First-principles data

At the LDA level, tetragonal (P42/nmc) HfO2 with Si on 6.25% of the cation sites and uncompensated vacancies on 1.56% of the O sites (stress-free, one quasi-random Hf30Si2O63 cell) (remark: not checked against measurements; the tetragonal cell is distorted, and is tetragonal only on average) shows a mean high-frequency relative permittivity of 5.26. According to HSE06, an Ga3≡N• dangling bond near the Al2O3/Al0.25Ga0.75N(0001) interface (at a depth of 1.2 Å in Al0.25Ga0.75N, measured from interface 2 between its N face (000-1) and Al2O3) (remark: one site in one model; this method failed its lab check on Si and SiC) has a Fermi level position above the Al0.25Ga0.75N VBM where the stable charge state changes between 0 and -1 of 1.53 eV, an E_C − E_t (0/-1, Al0.25Ga0.75N) of 2.19 eV, a defect level (0/-1) above E_V of a-Al2O3 of 2.56 eV and an E_C − E_t (0/-1, a-Al2O3) of 2.88 eV. According to rev-vdW-DF2//r²SCAN+rVV10, the reaction SiH3CH3(g) → SiH2CH3* + H* (dissociative adsorption) at the two atoms of one dimer (bare Si and bare Si) on adsorbate-free Si(001)-(2×1) strained biaxially by +3.0% in the surface plane (2.51 nm² supercell) (remark: r2SCAN+rVV10 missed its lab check on barriers) has an E_a from the adsorbed state of 0.31 eV, a transition-state energy relative to the separated reactants of -0.26 eV, a reverse barrier of 1.90 eV and an overall kinetic barrier (largest cumulative energy climb between any state and a later one) of 0.31 eV. According to r²SCAN+rVV10, a bilayer of α-In2Se3-type Ga2S3 (fourfold side down) sliding from AbBcA BcCaB to AbBcA CaAbC stacking (sites lettered from the bottom, anions in capitals) (remark: not checked against measurements; the shear stress is rough) has a peak interlayer shear stress (out of AbBcA BcCaB stacking) of 314 MPa. According to HSE06 on r²SCAN+rVV10 geometries, polar orthorhombic (Pca21) ZrO2 with Ge on 6.25% of the cation sites (clamped to the polar phase's (111) plane at -1% biaxial strain, in its own lowest orientation, one quasi-random Zr30Ge2O64 cell) (remark: not checked against measurements) has a highest occupied electronic level measured from that of the polar Pca2_1 film, with energies lined up at the anions of 0.00 eV and a conduction band minimum relative to that of the polar Pca21 film (aligned at the anions) of 0.00 eV. At the RPBE//rev-vdW-DF2 level, the bond scission of adsorbed CO2 that gives CO* and O* on molybdenum (111) (remark: not checked against measurements) shows a surface reaction energy ΔE, each adsorbate in its own cell of -0.25 eV. At the ωB97X-D3(BJ) level, gaseous SnH⁻ (triplet, anion of: tin monohydride) shows a Sn Hirshfeld charge of -0.79 e, a H Hirshfeld charge of -0.21 e, a Hirshfeld atomic spin population of tin of 1.95 and a Hirshfeld atomic spin population of hydrogen of 0.05. At the rev-vdW-DF2 level, SiH3Br_ads → SiH3_ads + Br_ads on silicon-terminated Mo5Si3(110) (remark: not checked against measurements) shows a surface reaction energy ΔE, each adsorbate in its own cell of -1.02 eV. At the HSE06 level, the nitrogen–hydrogen complex (N_O–H_i) in monoclinic hafnia [P21/c, No. 14] (charge +1, spin 1/2, on the O site with 3 Hf at a mean 2.08 Å, about C1 symmetry, nucleus: O with 3 Hf at 2.05 to 2.14 Å, 2.7 Å from the atom with the most spin) (remark: this charge is never the stable one) shows a ¹⁷O A_iso of -6.96 MHz, a uniaxial hyperfine constant b of the oxygen-17 nucleus (A∥ = a + 2b) of -5.74 MHz, a ¹⁷O quadrupole coupling constant of 1.59 MHz, an asymmetry parameter η of 0.51, a spin-up minus spin-down electron count in the atom's Voronoi cell of 0.032 electrons and an atomic s spin population ρ_s (PAW sphere) of 0.001 electrons. At the PBE0-D3(BJ) level, the gas-phase reaction LaI2 → LaI + I (remark: not checked against measurements; a ground state's spin is unsure) shows a bond strength as the dissociation enthalpy at T = 298 K of 370.1 kJ/mol and an entropy of reaction at 298 K and 1 bar of 104 J/(mol K). According to PBE0-D3(BJ)//ωB97X-D3(BJ), the vapor-phase elimination of atomic F from HfF3(NH2) to give HfF2(NH2) (remark: not checked against measurements) has a bond dissociation energy (BDE) at 0 K of 6.74 eV. According to RPBE, grain-boundary diffusion of O along the Σ11 (113)[1-10] symmetric tilt boundary of fcc Rh (remark: the same calculation in r2SCAN missed its lab check) has a relative energy of substitutional O, referenced to the most stable O state there of 0.34 eV and an energy difference between interstitial O and the most stable state of O there of 0.00 eV. At the PBEsol level, N migration by the interstitial mechanism in cubic BAs [F-43m] (path: the lowest for long-range travel, charge -1) (remark: a rival form or path lies close; not checked against measurements) shows a ΔP_min, lowest principal value of the transition-state elastic dipole tensor less the orientational average of the ground-state one (P > 0 for expansion) of -8.8 eV, an intermediate principal value of the saddle-point elastic dipole tensor relative to the orientation-averaged ground state (positive = expansive) of -0.4 eV and a largest principal value of the saddle-point elastic dipole tensor relative to the orientationally averaged ground-state dipole tensor (positive for lattice expansion) of 11.6 eV. At the PBE0-D3(BJ)//ωB97X-D3(BJ) level, the gas-phase dissociative ionization e⁻ + Mo(MeCp)(CO)(NO) → Mo(MeCp)(CO) + NO⁺ + 2 e⁻ (remark: not checked against measurements; a ground state's spin is unsure) shows a thermodynamic energy threshold E_thr at 0 K of 12.92 eV. At the LAK on r²SCAN geometries level, an O atom (neighbours Ga at 1.92 Å (which has 3 O), Zn at 2.03 Å (4 O), In at 2.23 Å (5 O), In at 2.33 Å (5 O); 2.68 Å from the defect) at interstitial H (charge -1; as H on metal; nearest metals Ga at 1.6 Å, In at 2.2 Å, Zn at 3.5 Å, Zn at 3.8 Å and In at 4.0 Å) in a-InGaZnO4 (low density, 4.75 g/cc) (remark: such values missed their lab check; a learned potential made the glass; usually not the lowest form at this charge) shows an electric quadrupole coupling constant C_Q of the O-17 nucleus of -3.00 MHz and an electric field gradient asymmetry parameter of 0.64. At the transition-state theory on r²SCAN+rVV10 level, MoO2Cl2 adsorbed on a full inhibitor layer of trimethoxy(propyl)silane (bound by Si(nPr)(OMe)3 + H* → SiC5H13O2* + CH4O; 1.6 per nm²), less one molecule per cell, on amorphous Ta2O5 surface with an OH density of 4.7 nm⁻² (surface cell area 1.27 nm²) (remark: not checked against measurements; one patch of a glass that a learned potential made; the slab has a lower form; with estimated vibrations) shows an activation energy of non-dissociative desorption at 400 °C (Arrhenius) of 1.15 eV, a log10(ν_des / s⁻¹) for desorption of the intact molecule at 400 °C of 17.8, a common logarithm of k_des in s⁻¹ for the molecularly adsorbed species leaving intact at 250 °C of 6.7, a common logarithm of k_des in s⁻¹ for the molecularly adsorbed species leaving intact at 400 °C of 9.2 and a common logarithm of k_des in s⁻¹ for the molecularly adsorbed species leaving intact at 550 °C of 10.7. According to r²SCAN+rVV10, a NaCl-type MgO–BeO superlattice with (110) orientation (4 cation planes alternating with 2, P21 cell under zero external stress) (remark: not checked against measurements) has a calculated band-gap energy of 5.74 eV. According to harmonic transition-state theory on optB88-vdW//rev-vdW-DF2, the bond scission of adsorbed AlHCl2 that gives AlHCl* and Cl* on nickel (111) (remark: the same calculation in rev-vdW-DF2 missed its lab check on barriers; DFT didn't follow the whole path) has a log10 of the rate constant of the forward reaction in s⁻¹ at 200 °C of 12.0, a log10 of the rate constant of the forward reaction in s⁻¹ at 300 °C of 12.1, a log10 of the rate constant of the forward reaction in s⁻¹ at 400 °C of 12.1, a common logarithm of the rate constant of the back reaction in s⁻¹ per site, at 300 °C and unit coverages of 10.9 and a reactive sticking coefficient at 300 °C (log10) of 0.0. At the ωB97M-V//ωB97X-D3(BJ) level, gaseous NHF (name: fluorohydridonitrogen) shows an energy of the optimised anion (weakly bound fragments) relative to the anion at the neutral geometry of -0.62 eV. According to HSE06-D3(BJ)//r²SCAN+rVV10 with a CCSD(T) cluster correction, the etch step (*O)3Si(CH3) + HF(g) → (*O)2SiF(CH3) + *OH (HF breaking the Si-O back bond) on amorphous SiO2 with 4.1 Si-CH3 per nm² (at the Si that starts bonded to O at 1.61, O at 1.64, O at 1.66 and C at 1.84 Å, whose 1.66 Å bond breaks, 1.45 nm² cell) (remark: r2SCAN+rVV10 missed its lab check on barriers; may include the release of crowding strain; one patch of a glass that a learned potential made; one site of one small amorphous model) has an E_a (from the adsorbed state) of 1.41 eV, a transition-state energy relative to the separated reactants of 1.04 eV and a reverse barrier of 2.60 eV. According to r²SCAN+rVV10, the H-terminated Ge(111) surface, one H atop each top Ge atom, after I substitution of 4.8 H nm⁻² (1.25 nm² supercell) has a ⟨q_Bader⟩ before modification, surface Ge sites taking up 1 added I of 0.31 e, a q_Ge from Bader analysis, averaged over surface Ge with 1 bonded added I, after modification of 0.26 e, an average initial length of the Ge–Ge back bonds left unbroken by the modification, for surface Ge atoms that bond to 1 added I of 2.438 Å and an average length of the unbroken Ge–Ge back bonds after surface modification, for surface Ge atoms with 1 added I attached of 2.441 Å. At the PBEsol level, a kink on the close-packed B-type step (triangular microfacet) on the (111) surface of copper (Cu) [Fm-3m, No. 225] (kinked (9 11 5) surface without reconstruction, kink separation 6.3 Å, terraces of width 7.3 Å, 10-coordinate copper atom counting bonds up to 3.03 Å) shows an atomic shift from the bulk-truncated position perpendicular to the vicinal plane (positive toward the vacuum) of 0.03 Å, a mean signed deviation of bond lengths from their bulk values of -0.3 % and a centre of gravity of the occupied d states referenced to the Fermi energy of -2.69 eV. According to RPBE//rev-vdW-DF2, the reaction Co(CH2CHCH2)* → Co* + CH2CHCH2* on Co/Si-terminated CoSi(100) precovered with 8.5 SiCl per nm² (supercell area of 1.17 nm²) (remark: the search may have missed a lower arrangement of the layer; a lower path may have been missed; no saddle, and the path may rise further) has an energy barrier of the proposed pathway from the adsorbed reactant of 0.42 eV. According to RPBE//rev-vdW-DF2, Al(CH3)3Cl* dissociation to Al(CH3)2Cl* + CH3* on Al3Ti(110)-Al (remark: this method puts whole depositions too far uphill; an adsorbate has partly split) has a surface reaction energy ΔE, each adsorbate in its own cell of -0.13 eV. According to r2SCAN, carbon (C) [Fd-3m, No. 227] (isotropic in-plane tensile strain, (111) orientation, out-of-plane lattice spacing optimized) has a strain energy at 12% biaxial strain of 481.2 meV atom⁻¹, a strain energy at 14% biaxial strain of 622.9 meV atom⁻¹, a strain energy at 16% biaxial strain of 773.7 meV atom⁻¹, a strain energy at 18% biaxial strain of 931.3 meV atom⁻¹, a strain energy at 20% biaxial strain of 1093.5 meV atom⁻¹ and a strain energy at 22% biaxial strain of 1258.2 meV atom⁻¹. According to ωB97M-V//ωB97X-D3(BJ), the gas-phase ion-pair formation e⁻ + W(NtBu)2 → W(NtBu)⁻ + NtBu⁺ (rearranged) + e⁻ (remark: not checked against measurements; spin-contaminated) has a thermodynamic energy threshold E_thr at 0 K of 10.62 eV. At the ωB97X-D3(BJ) level, the gas-phase addition reaction of MoO2F2 with N2H4 giving MoO(NH2NH)(OH)F2 shows a net atomic charge of Mo in the product from Hirshfeld population analysis of 0.94 e. At the LAK on r²SCAN geometries level, an O atom (bonded to 3 In and 1 Ga; 3.90 Å from the defect) at interstitial H (charge -1; as H on metal; nearest metals In at 1.8 Å, Ga at 2.6 Å, Zn at 2.7 Å, Zn at 2.7 Å and In at 2.7 Å) in amorphous oxide with a metal composition of In:Ga:Zn = 2:1:1 (remark: such values missed their lab check; a learned potential made the glass; usually not the lowest form at this charge; includes a lasting rearrangement of the glass) shows an electric quadrupole coupling constant C_Q of the O-17 nucleus of 2.42 MHz. According to ωB97M-V//ωB97X-D3(BJ), the gas-phase dissociation TaCl3(OtBu)⁻ → TaCl3⁻ + OtBu (remark: not checked against measurements; spin-contaminated; a ground state's spin is unsure) has a dissociation energy (T = 0 K) of 4.92 eV. At the r2SCAN level, an H atom (neighbours Zn at 1.71 Å (which has 3 O), Zn at 1.84 Å (3 O), In at 2.15 Å (4 O); nearest O at 2.75 and 2.79 Å) at an O vacancy holding one H (charge +1; as H on metal; the missing O was bonded to 1 In and 3 Zn; nearest metals Zn at 1.9 Å, Zn at 2.0 Å, In at 2.4 Å, Zn at 2.8 Å and Zn at 3.1 Å) in amorphous indium zinc oxide with an atomic In:Zn ratio of 1:5 (remark: such values missed their lab check, which had only other elements; a learned potential made the glass) shows a C_Q(²H) of 0.043 MHz and an electric field gradient asymmetry parameter of 0.62. At the optB88-vdW//rev-vdW-DF2 level, the reaction AlH* → Al* + H* on Al/Co-terminated CoAl(110) (remark: the same calculation in rev-vdW-DF2 missed its lab check) shows a forward barrier E_a,fwd, referenced to the adsorbed reactant of 0.23 eV. At the ωB97X-D3(BJ) level, gaseous InF2Cl (name: chlorodifluoroindium) shows a harmonic frequency 1 of 6 (lowest to highest) of 100 cm-1, a harmonic frequency 2 of 6 (lowest to highest) of 132 cm-1, a harmonic frequency 3 of 6 (lowest to highest) of 134 cm-1, a harmonic frequency 4 of 6 (lowest to highest) of 404 cm-1, a harmonic frequency 5 of 6 (lowest to highest) of 621 cm-1 and a harmonic frequency 6 of 6 (lowest to highest) of 631 cm-1.